Computed values

crystal, theory, remark, result
In_ad on free-standing ML 2H-MoS₂, r2SCAN+rVV10, depends on the cell's size; a carrier spreads over the cell; not checked against measurements, formation energy in the neutral charge state (μ_In from bulk In) 1.15 eV
Sn_S defect in a free-standing 1T-SnS₂ monolayer, rev-vdW-DF2, not checked against measurements, "formation energy when neutral (from α-Sn and α-S) 1.30 eV; E_f (q = 0, Sn-rich) 0.75 eV; E_f (q = 0, S-rich) 2.41 eV"
Te vacancy filled by O₂ in a freestanding 2H-MoTe₂ monolayer, r2SCAN+rVV10, not checked against measurements, "zero-charge defect formation energy, reservoirs O₂ gas and elemental solid Te -2.66 eV"
Sb on B's site in free-standing monolayer h-BN, hybrid DFT (HSE06), "depends on the cell's size; a lower bound, as the guest's own compounds aren't counted; not checked against measurements", "B-rich formation energy for charge state q = 0, with antimony supplied from solid Sb 4.73 eV; N-rich formation energy for charge state q = 0, with antimony supplied from solid Sb 2.06 eV"
Ru substitutional at the Mo site of freestanding single-layer 2H-MoSe₂, rev-vdW-DF2, not checked against measurements, "formation energy for charge state q = 0, with μ_Ru from hexagonal close-packed Ru and μ_Mo from body-centered cubic Mo 2.26 eV"
an adatom of C on free-standing monolayer 1T-HfS2, r2SCAN+rVV10, the same atoms are lower as another defect; not checked against measurements, formation energy when neutral (from graphite) 4.51 eV
Ti substitutional at the Se site of freestanding single-layer 2H-WSe₂, r2SCAN+rVV10, "a lower bound, as the guest's own compounds aren't counted; not checked against measurements", "neutral defect formation energy under W-rich conditions, with μ_Ti referenced to hcp Ti 2.03 eV; neutral defect formation energy under Se-rich conditions, with μ_Ti referenced to hcp Ti 2.85 eV"
Ge on In's site beside a vacancy of Se in free-standing monolayer InSe, rev-vdW-DF2, not checked against measurements, "formation energy when neutral (from diamond-structure Ge, solid In and solid Se) 2.83 eV"
W substitutional at the S site of freestanding single-layer 2H-WS₂, rev-vdW-DF2, not checked against measurements, "defect formation energy (DFE) at q = 0 vs. W(bcc) and S(α) 6.75 eV; E_f (q = 0, W-rich) 5.51 eV; E_f (q = 0, S-rich) 9.24 eV"
Cl adatom on free-standing monolayer MoSi₂N₄, r2SCAN+rVV10, not checked against measurements, formation energy of the neutral defect relative to gas-phase Cl₂ -0.23 eV
"adsorbed O atom on suspended monolayer GeSe with the puckered, black-phosphorus-like structure", r2SCAN+rVV10, the same atoms are lower as another defect; not checked against measurements, formation energy of the neutral defect relative to gas-phase O₂ -1.32 eV
vacancy of Pt beside a vacancy of Se in free-standing monolayer 1T-PtSe2, hybrid DFT (HSE06), depends on the cell's size; a hybrid suits the metal reservoir poorly; not checked against measurements, "formation energy when neutral (from fcc Pt and solid Se) 4.73 eV; E_f (q = 0, Pt-rich) 3.96 eV; E_f (q = 0, Se-rich) 3.18 eV"